| formula | symmetry | system | functional | remark | result |
|---|---|---|---|---|---|
| V4Rh4Co | I4/mmm | substitutional copper impurity at the rhodium site (Cu_Rh), 1 in 12 | r2SCAN+SOC | - | density of states within about 0.4 eV of the Fermi level 1.037 states/eV per atom |
| Sr2Zn3InAl4 | P-4m2 | neutral vacant aluminum site (VAl) (site 2 of 3), 30-atom cell | r2SCAN+SOC | - | density of states within about 0.4 eV of the Fermi level 0.353 states/eV per atom |
| Mg2AuAg | P4/mmm | substitutional calcium impurity at the magnesium site (CaMg), 1 in 16 | BLYP | - | density of states within about 0.4 eV of the Fermi level 0.292 states/eV per atom |
| Sc4Ir2Pt | R-3m | neutral vacant iridium site (VIr), 28-atom cell | DFT (LDA) | - | density of states within about 0.4 eV of the Fermi level 0.573 states/eV per atom |
| A15 V3Pd | - | substitutional zinc impurity at the vanadium site (Zn_V), 8.33% Zn | DFT-HSE06 | - | density of states within about 0.4 eV of the Fermi level 0.675 states/eV per atom |
| TiMo3S2Te6 | P3m1 | Bi substituting for Te (site 1 of 6), 1 in 24 | DFT-HSE06 | - | density of states within about 0.4 eV of the Fermi level 0.180 states/eV per atom |
| VMo3Ge5Si3 | Pm | neutral vacant silicon site (Va_Si) (next to 2 Ge, 2 Mo and 2 V), 24-atom cell | HSE12s | - | density of states within about 0.4 eV of the Fermi level 0.351 states/eV per atom |
| Ti7As2S2 | Imm2 | neutral vacant titanium site (VTi) (3-fold site), 33-atom cell | DFT-PBEsol | - | density of states within about 0.4 eV of the Fermi level 0.754 states/eV per atom |
| LaRuFeSi2 | I-4m2 | substitutional yttrium impurity at the lanthanum site (YLa), 1 in 5 | DFT-PBEsol | - | density of states within about 0.4 eV of the Fermi level 0.731 states/eV per atom |
| NbPd14Ag | P4/mmm | substitutional zinc impurity at the palladium site (ZnPd) (site 1 of 5), 1 in 28 | DFT-HSE06 | - | density of states within about 0.4 eV of the Fermi level 0.599 states/eV per atom |
| SnGe4Si | P1 | - | DFT (LDA) | - | density of states within about 0.4 eV of the Fermi level 0.063 states/eV per atom |
| L12 Pt3Sn | Pm-3m | Be substituting for Pt, 8.33% Be | DFT (LDA) | - | density of states within about 0.4 eV of the Fermi level 0.360 states/eV per atom |
| Sr2Au3Ga6 | P31m | neutral interstitial gold (Au_i), 33-atom cell | r2SCAN+SOC | - | density of states within about 0.4 eV of the Fermi level 0.375 states/eV per atom |
| SrCuO2 | P21/m | - | DFT-r2SCAN | - | density of states within about 0.4 eV of the Fermi level 0.171 states/eV per atom |
| Ta2WSe2Te4 | P3m1 | neutral Ta vacancy (site 2 of 2), 36-atom cell | DFT-HSE06 | doubtful: the cells may differ in a second way, such as a distortion that only some of them made, so their differences needn't come from the stated change | density of states within about 0.4 eV of the Fermi level 0.296 states/eV per atom |
| FeTi2Si2 | C2/m | substitutional gallium impurity at the silicon site (GaSi) (next to 3 Fe, 1 Si and 5 Ti), 1 in 12 | DFT-HSE06 | doubtful: the average over energy may be far from the value at the Fermi level itself, and can even change the other way | density of states within about 0.4 eV of the Fermi level 0.326 states/eV per atom |
| PtPdNi2Si4 | Pm | - | LAK | - | density of states within about 0.4 eV of the Fermi level 0.297 states/eV per atom |
| Zr3Nb2MoN6 | P-6m2 | substitutional oxygen impurity at the nitrogen site (ON) (site 2 of 3), 4.17% O | optB86b-vdW | - | density of states within about 0.4 eV of the Fermi level 0.439 states/eV per atom |
| Mg2Au4AgAl | R-3m | neutral vacant magnesium site (VMg), 32-atom cell | DFT-HSE06 | - | density of states within about 0.4 eV of the Fermi level 0.217 states/eV per atom |
| TaW | P4/nmm | - | WC | - | density of states within about 0.4 eV of the Fermi level 0.712 states/eV per atom |
| PtCuAl6 | Pmmm | neutral vacant aluminum site (VAl) (site 2 of 3), 32-atom cell | DFT-PBEsol | - | density of states within about 0.4 eV of the Fermi level 0.382 states/eV per atom |
| Mn2Ni3Ge | R-3m | - | HISS | - | density of states within about 0.4 eV of the Fermi level 0.258 states/eV per atom; spin polarisation near the Fermi level -28.24 %; largest spin moment on one atom 4.436 μB |
| δ-Pd2Al3 | P-3m1 | Ge substituting for Pd, 8.33% Ge | HISS | - | density of states within about 0.4 eV of the Fermi level 0.153 states/eV per atom |
| La6RhSb2 | P31m | neutral nitrogen interstitial (N_i), 27-atom cell | DFT-r2SCAN | - | density of states within about 0.4 eV of the Fermi level 0.993 states/eV per atom |